Au2ZnSnS4 [P-42c] by MACE-MPA-0 (machine-learned potential) (remark: without LO-TO splitting) → highest zone-center phonon frequency 308 cm⁻¹
CuZnO2 [#156], uniaxially strained by +2% along [1-100], zero transverse strain by vdW-DF-cx → density of states within about 0.2 eV of the Fermi level 0.748 states/eV per atom, mean Fermi velocity 2.002 10⁵ m/s, energy relative to the unstrained cell 3.052 meV/atom, uniaxial stress, positive in tension 3.629 GPa
CuGa4AlTe8 [#111], under uniaxial strain of -1.5% in the [001] direction by DFT-r2SCAN → onset of strong absorption (10 per μm) 1.732 eV, reflectance at 589 nm 32.36 %, refractive index at 589 nm 3.494, extinction coefficient at 589 nm 0.682, refractive index at 193 nm 1.503, extinction coefficient at 193 nm 2.307
RhIn3 [#136], (110) biaxial strain, ε = +1.5% by DFT-PBEsol → volume 22.1 Å³ per atom
Ta5CoSi2 [#115], at the lattice parameters of V5CoSi2 by DFT-PBEsol → elastic constant C33 915.0 GPa, elastic constant C44 137.5 GPa, Poisson's ratio (Hill average) 0.333, longitudinal speed of sound in a polycrystal 6.708 km/s, transverse speed of sound in a polycrystal 3.354 km/s, elastic Debye temperature 488.1 K
CoPd5 [#65], P = 2.5 GPa by DFT-r2SCAN → lattice constant a 3.834 Å, lattice constant b 11.58 Å, lattice constant c 3.862 Å, density 11.45 g/cm³, mean distance to the nearest neighbour 2.688 Å, shortest distance from Co to its first shell of neighbours 2.681 Å
V2CrMn3 [#166] by TM → density of states within about 0.2 eV of the Fermi level 1.648 states/eV per atom
Ag2MgGeS4 [#121] by DFT-PBEsol → volume 18.5 Å³ per atom